Computed values

LiLaBi2O7 (space group I-4m2, #119); MACE-MPA-0 (machine-learned potential); heat of formation -1.67 eV per atom
V3S2 (space group R32, #155); PET-OMat-S (machine-learned potential); lowest ω_opt(Γ) (< 0 if imaginary) 167.1 cm^-1
BaSrZrTiO6 (space group Pmm2, #25); LDA; bulk elastic modulus 163 GPa
Cs2Nb2I3Br3 (space group Amm2, #38); PBE (remark: doubtful); directional harmonic mean hole mass ⟨1/mh*⟩⁻¹ 1.217 m0
Cs2HgS (space group Fm-3m, #225); PET-OMAD-S+D3(BJ) (machine-learned potential); heat of formation -0.82 eV per atom
ZrSi2O6 (space group C222, #21), +2.4% biaxial strain in the (001) plane; r²SCAN; V/N 17.3 A^3/atom
Mo2WN3 (space group P-6m2, #187); PBEsol; V/N 10.0 A^3/atom
Cd2SiMoO7 (space group Cm, #8), -3% uniaxial strain along [010]; PBEsol; strain-induced change in total energy 2.102 meV atom⁻¹; uniaxial stress (tension positive) -1.435 GPa
Mn3PtN (space group P-4m2, #115), -2.4% biaxial strain in the (001) plane; PBEsol; lattice parameter a 3.759 Å; unit cell dimension c 3.876 Å; density 11.34 g/cm³; average nearest-neighbor distance 2.040 Å; minimum first-shell coordination distance d_min of N 1.884 Å; longest N–neighbour distance in the first coordination sphere 1.938 Å
ordered Sn0.25Ge0.75O2 (space group P3m1, #156); revPBE+D3(BJ) (remark: doubtful: it includes the strain energy of another functional's geometry); heat of formation -1.00 eV per atom
CuTi (space group Cmcm, #63); PET-MAD-S 1.6 (machine-learned potential) (remark: doubtful: it relaxed to a cell whose proportions differ from the given one's by over 8%); modulus of rigidity (Hill average) 36.58 GPa; Young's modulus (Voigt–Reuss–Hill average) 99.80 GPa; isotropic Poisson ratio (VRH) 0.364; isotropic aggregate VP 5.130 km s⁻¹; speed of sound (shear waves, polycrystal) 2.373 km s⁻¹; Debye temperature (elastic) 328.3 K; vs experiment: Cu0.5Ti0.5 (alloy, amorphous): Debye temperature 326 K (calorimetric, melt-spun ribbon, from low-temperature T^3 term, pulse calorimetry); CuTi (amorphous): Young's modulus 96.7 GPa (293 K), Poisson's ratio 0.36 (293 K)
ThSbS (space group P4/nmm); PBEsol; heat of formation -1.41 eV per atom
ordered Cd0.5Zn0.5O (space group R3m, #160), -1% biaxial strain in the (11-20) plane; PBE; relative change in the (11-20) interplanar spacing 1.157 %
ordered Sc0.5In0.5N (space group R-3m, #166); HSE03; computed minimum direct energy gap 3.539 eV
WReTe4 (space group P-6m2, #187); vdW-DF-cx (remark: doubtful: it includes the strain energy of another functional's geometry); heat of formation 0.18 eV per atom
Ba4InNbO8 (space group C2/m), at 6 GPa; HSE06@PBE; computed minimum direct energy gap 4.710 eV
Ca4PI5 (space group I4/mmm, #139); PBE+D3(BJ); density 3.557 g/cm³; average nearest-neighbor distance 2.965 Å; lattice parameter a 6.097 Å; unit cell dimension c 20.74 Å; ⟨d⟩ from the P site to its 6 NNs 2.942 Å
NbWTe4 (space group P-6m2, #187); r²SCAN (remark: doubtful: it includes the strain energy of another functional's geometry); heat of formation -0.28 eV per atom
IrCoNiAl (space group F-43m, #216); PET-OMat-S (machine-learned potential); bulk elastic modulus 200 GPa
cubic perovskite BaRuO3 (space group Pm-3m), +2% uniaxial strain along [111]; r²SCAN; computed band gap 0.00 eV
ordered Ta0.8Nb0.2C (space group R-3m, #166), -1.5% biaxial strain in the (0001) plane; PBE; V/N 11.0 A^3/atom
rhombohedral perovskite lanthanum aluminate, +2.25% uniaxial strain along [11-20]; r²SCAN (remark: doubtful); directional harmonic mean hole mass ⟨1/mh*⟩⁻¹ 1.588 m0
Cd5ZnSSe5 (space group Cm, #8), +1.2% uniaxial strain along [010]; PET-OMat-S (machine-learned potential); strain-induced change in total energy 0.575 meV atom⁻¹; uniaxial stress (tension positive) 0.551 GPa
BeZnSeTe (space group P3m1, #156); PBEsol; computed band gap 1.22 eV
Ta3Cr8Al (space group P3m1); PBE; net spin moment 0.00 Bohr magnetons per atom
PbGe (space group P-3m1, #164); LDA (remark: doubtful: it includes the strain energy of another functional's geometry); heat of formation 0.26 eV per atom
SiTi (space group Fm-3m, #225), -1.5% biaxial strain in the (001) plane, other dimensions held; PBE (remark: without LO-TO splitting); highest Γ-point phonon frequency 421 cm^-1
NiAgCu4Al2 (space group R3m, #160); PET-OMat-S (machine-learned potential); bulk elastic modulus 133 GPa
YInAlN3 (space group P21, #4), +2.4% shear strain between [100] and [010]; PBEsol (remark: doubtful); directional harmonic mean hole mass ⟨1/mh*⟩⁻¹ 1.882 m0
Sc2O2Te (space group I4/mmm, #139); MACE-MPA-0 (machine-learned potential); elastic constant C44 15.67 GPa; isotropic Poisson ratio (VRH) 0.301; isotropic aggregate VP 5.142 km s⁻¹; speed of sound (shear waves, polycrystal) 2.745 km s⁻¹; Debye temperature (elastic) 359.9 K
RuCoNi2 (space group Cc), +2.4% uniaxial strain along [100]; PBE; net spin moment 0.77 Bohr magnetons per atom
HfTaC2 (space group P2/m, #10), P4/mmm order; rev-vdW-DF2; DOS near EF (about ±0.4 eV) 0.265 states/eV per atom